First-principles data

gas-phase reaction AlMe2Cl(OMe2) → AlMe2Cl + Me2O by PBE0-D3(BJ) => Al-O bond length to the leaving ligand in the reactant 1.978 Å, total Wiberg-Mayer bond order to the leaving ligand 0.34, compliance-based force constant of the bond that breaks 100 N/m, total Bader charge of the departing ligand in the reactant complex 0.00 e, vertical electronic dissociation energy (unrelaxed fragments) 131 kJ mol⁻¹
gas-phase reaction Al(OH) → Al + OH by PBE0-D3(BJ) => Al-O bond length to the leaving ligand in the reactant 1.678 Å, total Wiberg-Mayer bond order to the leaving ligand 0.96, compliance-based force constant of the bond that breaks 264 N/m, total Bader charge of the departing ligand in the reactant complex -0.89 e, vertical electronic dissociation energy (unrelaxed fragments) 531 kJ mol⁻¹
gas-phase reaction Al(dmap)3 → Al(dmap)2 + dmap, dmap: 1-dimethylamino-2-propoxo by PBE0-D3(BJ) => Al-O bond length to the leaving ligand in the reactant 1.735 Å, Al-N bond length to the leaving ligand in the reactant 4.043 Å, total Wiberg-Mayer bond order to the leaving ligand 0.65, compliance-based force constant of the bond that breaks 296 N/m, total Bader charge of the departing ligand in the reactant complex -0.85 e, vertical electronic dissociation energy (unrelaxed fragments) 525 kJ mol⁻¹
gas-phase reaction AlF3(OMe2) → AlF3 + Me2O by PBE0-D3(BJ) => Al-O bond length to the leaving ligand in the reactant 1.898 Å, total Wiberg-Mayer bond order to the leaving ligand 0.36, compliance-based force constant of the bond that breaks 154 N/m, total Bader charge of the departing ligand in the reactant complex 0.04 e, vertical electronic dissociation energy (unrelaxed fragments) 186 kJ mol⁻¹